DFT results

crystal  symmetry  case  method  result
Mg3Al2Pb10S15  Cm, monoclinic  dopants far apart  LDA  calculated widest band gap in the vicinity of the Fermi level 0.581 eV
Ta2VSi2  P4/mbm  (100) surface, 6.4 Å film  PBEsol  density of states N(E) averaged over approximately EF ± 0.2 eV 1.032 states/eV per atom
Mg3RuPd2InGe2  Amm2  -  PET-OMat-S (machine-learned potential)  aggregate shear-wave velocity VS 2.187 km s⁻¹; Debye temperature from elastic constants 282.8 K
Sc8C3NS3  R-3m, rhombohedral  neutral sulfur interstitial (S_i), vs. pure elements, 30 atoms/cell  SevenNet-0 (machine-learned potential)  E_form -4.05 eV
InAl3As3Sb  R3m  -  PBEsol  aggregate shear-wave velocity VS 2.724 km s⁻¹; Debye temperature from elastic constants 305.9 K
In4AlAsSb4  Imm2, orthorhombic  -  PBEsol  softest optical mode frequency at q = 0 (negative if unstable) 33.25 1/cm
LaIrAl6  P4/mmm, tetragonal  neutral aluminum interstitial (Al_i), vs. pure elements, 32 atoms/cell  SevenNet-l3i5 (machine-learned potential)  E_form -0.25 eV
La2NiSn4  Amm2, orthorhombic  (010)-oriented surface, 11.3 Å thick film  SOGGA  calculated bandgap energy 0.00 eV
LaRuAsO  P4/nmm  (100) surface, 4.1 Å film  HSE06  calculated bandgap energy 0.51 eV
RbPS3  Immm  (110) surface, 16.1 Å film  PBEsol  valence band maximum below the vacuum level 5.15 eV
D022 vanadium trialuminide  -  lead incorporated on the aluminum sublattice (Pb_Al) (site 1 of 2), 1 of 27 replaced  PBEsol  density of states N(E) averaged over approximately EF ± 0.4 eV 0.357 states/eV per atom
Zn4SnGeO8  C2/m, monoclinic  neutral germanium-on-zinc antisite (Ge_Zn) (4-fold site), vs. pure elements, 28 atoms/cell  PBEsol  E_form 2.02 eV